First-principles data

1. monoclinic hafnium dioxide, substitutional aluminum impurity at the hafnium site paired with a substitutional nitrogen impurity at the oxygen site (Al<sub>Hf</sub>–N<sub>O</sub>), ground-state structure at each charge state q: hybrid DFT (HSE06) (remark: the pair may not be bound; its two charges lie on unlike sites or axes; not checked against measurements) transition level (+2/−2) above E<sub>v</sub> 2.42 eV, pressure derivative of the (+2/-2) level position above the valence-band maximum 0 meV/GPa, pressure coefficient of the (+2/-2) transition level relative to the conduction band, as depth below the CBM 0 meV/GPa
2. 3C-carborundum, substitutional beryllium impurity at the silicon site (Be<sub>Si</sub>), ground-state structure at each charge state q: hybrid DFT (HSE06) (remark: the spin is unsure; not checked against measurements) acceptor level (0/−1) above E<sub>v</sub> 0.45 eV, pressure derivative of the (0/-1) level position above the valence-band maximum 1 meV/GPa, pressure coefficient of the (0/-1) transition level relative to the conduction band, as depth below the CBM -3 meV/GPa; vs expt.: SiC (6H, P63mc): defect level above the valence band = 0.42 eV (for Be, acceptor, shallow Be centres, Be on Si site)
3. monoclinic ZrO2 (space group P21/c), Re on Zr's site, net spin 3 μB at charge 0 and 2 μB at charge -1: DFT (r2SCAN) (remark: this method missed its lab check) acceptor level (0/−1) above E<sub>v</sub> 3.89 eV, acceptor level (0/−1) below E<sub>c</sub> 0.27 eV
4. an adatom of Au on free-standing monolayer MoS2 (2H) under 4% biaxial tension: hybrid DFT (HSE06) (remark: such values missed their lab check) donor level (+1/0) above E<sub>v</sub> 0.57 eV, donor level (+1/0) below E<sub>c</sub> 0.72 eV, charge-state transition energy E(+1/0) on the absolute vacuum scale -5.59 eV
5. carbon interstitial embedded in the layer of an unsupported 2H-WS<sub>2</sub> monolayer: hybrid DFT (HSE06) (remark: the same atoms are lower as another defect; such values missed their lab check) transition level (+2/0) above E<sub>v</sub> 0.16 eV, transition level (+2/0) below E<sub>c</sub> 2.20 eV, charge-state transition energy E(+2/0) on the absolute vacuum scale -5.95 eV
6. h-boron nitride (space group P6<sub>3</sub>/mmc, hexagonal), substitutional potassium impurity at the boron site (K<sub>B</sub>): DD-RSH-CAM double acceptor level (−1/−2) above E<sub>v</sub> 4.11 eV, double acceptor level (−1/−2) below E<sub>c</sub> 2.62 eV
7. rhombohedral IGZO (ZnInGaO<sub>4</sub>) (space group R3m, rhombohedral), arsenic at an interstitial site (As<sub>i</sub>): r²SCAN with HSE06 band edges (remark: a lower state may be missing; the guest may have taken a host atom's site; an unsure finite-size correction; the host's gap may be too narrow) transition level (+5/+3) above E<sub>v</sub> 1.44 eV, transition level (+5/+3) below E<sub>c</sub> 1.58 eV
8. beta-trisilicon tetranitride, substitutional platinum impurity at the silicon site (Pt<sub>Si</sub>): G₀W₀@r²SCAN + r²SCAN relaxation energies (remark: spin-orbit coupling matters here, and is left out; less sure for a partly filled d or f shell; a charge may not be stable; the host's gap may be too narrow; not converged with the cell's size; not checked against measurements) double acceptor level (−1/−2) above E<sub>v</sub> 3.62 eV